DFT results

According to SevenNet-l3i5 (machine-learned potential), V_{Ga}[0] (site 1 of 2) in Ba2Ga3Si (Fmmm, No. 69) (24-atom simulation cell, with respect to the elemental phases) has a formation energy of 1.17 eV.
According to PET-OMat-S (machine-learned potential), V_{Ba}[0] in BaMg2AgGa (I4mm, No. 107) (25-atom simulation cell, with respect to the elemental phases) (remark: doubtful: it relaxed to a cell whose proportions differ from the given one's by over 8%) has a formation energy of 2.31 eV.
At the MACE-MPA-0 (machine-learned potential) level, In_{P}[0] (site 1 of 4) in InAl3P4 (Pm, No. 6) (32-atom simulation cell, with respect to the elemental phases) shows a formation energy of 2.56 eV.
According to PET-OMAD-S (machine-learned potential), Mo_{i}[0] in NbMo2ReS8 (Pmm2, No. 25) (24-atom simulation cell, with respect to the elemental phases) (remark: doubtful: it includes the strain energy of another functional's geometry) has a formation energy of 0.23 eV.
According to r2SCAN, V_{Se}[0] (next to 4 Pb and 2 Sn) in MgPb2Sn2Se5 (Imm2, No. 44) (30-atom simulation cell, with respect to the elemental phases) has a formation energy of 2.24 eV.
At the r2SCAN level, V_{P}[0] (next to 3 B and 1 Ga) in Ga2BP3 (P3m1, No. 156) (24-atom simulation cell, with respect to the elemental phases) shows a formation energy of 2.55 eV.
According to PET-MAD-S 1.6+D3(BJ) (machine-learned potential), V_{Mg}[0] in MgZr3O (Pm-3m, No. 221) (35-atom simulation cell, with respect to the elemental phases) has a formation energy of 2.92 eV.
According to PET-OMAD-S (machine-learned potential), V_{Ba}[0] (4-fold site) in Ba4MgIn (P4/mmm, No. 123) (24-atom simulation cell, with respect to the elemental phases) has a formation energy of 1.15 eV.
At the HSE06 level, V_{Be}[0] in BeNi2Si (P4/mmm, No. 123) (32-atom simulation cell, with respect to the elemental phases) (remark: doubtful: it includes the strain energy of another functional's geometry) shows a formation energy of 1.52 eV.
At the HSE06 level, a neutral Ba vacancy (site 2 of 2) in Ba6PtS5 (C2/m) (36-atom cell, from the pure elements) (remark: doubtful: it includes the strain energy of another functional's geometry) shows a formation energy of 7.74 eV.
According to PBEsol, a neutral Mg vacancy in Mg2PdGa8 (P4/mmm) (33-atom cell, from the pure elements) has a formation energy of 0.47 eV.
According to HSE06, a neutral La vacancy (12-fold site) in La6RhSn2 (P31m) (27-atom cell, from the pure elements) (remark: doubtful: it includes the strain energy of another functional's geometry) has a formation energy of 1.01 eV.
At the LDA level, a neutral H interstitial in SrBeAsH (P4/nmm) (32-atom cell, from the pure elements) (remark: doubtful: it includes the strain energy of another functional's geometry) shows a formation energy of 1.18 eV.
According to r2SCAN, Cd_{Se}[0] (next to 2 Cd and 4 Sn) in CdSn4Se5 (I4, No. 79) (30-atom simulation cell, with respect to the elemental phases) has a formation energy of 2.31 eV.
At the HSE06 level, V_{Au}[0] in CaAuBi (Cmc2_1, No. 36) (24-atom simulation cell, with respect to the elemental phases) (remark: doubtful: it includes the strain energy of another functional's geometry) shows a formation energy of 0.46 eV.
At the optB86b-vdW level, V_{O}[0] (next to 1 Mg and 5 Zn) in MgZn3O4 (Cmmm, No. 65) (32-atom simulation cell, with respect to the elemental phases) (remark: doubtful: it includes the strain energy of another functional's geometry) shows a formation energy of 4.67 eV.
According to N12, a neutral Mn-on-Ni antisite in Mn5FeNi4 (P4/m) (30-atom cell, from the pure elements) (remark: doubtful: it includes the strain energy of another functional's geometry) has a formation energy of 0.58 eV.
At the PBEsol level, H_{i}[0] in GaAl6As7 (I-4m2, No. 119) (28-atom simulation cell, with respect to the elemental phases) shows a formation energy of 1.57 eV.
At the HSE06 level, B_{i}[0] in CaPdGa2Ge (I4mm, No. 107) (25-atom simulation cell, with respect to the elemental phases) (remark: doubtful: it includes the strain energy of another functional's geometry) shows a formation energy of 2.46 eV.
At the optB88-vdW level, V_{Hf}[0] in HfNi9Si2 (P4/mmm, No. 123) (48-atom simulation cell, with respect to the elemental phases) (remark: doubtful: it includes the strain energy of another functional's geometry) shows a formation energy of 3.73 eV.
At the PET-OMat-S (machine-learned potential) level, Se_{Ni}[0] in MnNiSe2 (P-3m1, No. 164) (36-atom simulation cell, with respect to the elemental phases) shows a formation energy of 2.56 eV.
According to r²SCAN+D3(BJ)-ATM, Cd_{Te}[0] (site 1 of 2) in Cd4Se3Te (P3m1, No. 156) (48-atom simulation cell, with respect to the elemental phases) (remark: doubtful: it includes the strain energy of another functional's geometry) has a formation energy of 3.21 eV.
At the r2SCAN level, a neutral Au vacancy in Pd2AuSe3 (P-3m1) (36-atom cell, from the pure elements) shows a formation energy of 0.37 eV.
At the HSE06 level, a neutral As vacancy in Hf6PdAs2 (P31m) (27-atom cell, from the pure elements) (remark: doubtful: it includes the strain energy of another functional's geometry) shows a formation energy of 5.01 eV.